{"formula": "BaSi", "sg": "#63", "case": "gap: HSE06, wavelength: 260, period: 100, width: 30, height: 150", "xc": "r2SCAN, with independent particles", "refractive index n of the film at 260 nm": 1.65, "imaginary refractive index k of the film at 260 nm": 2.19}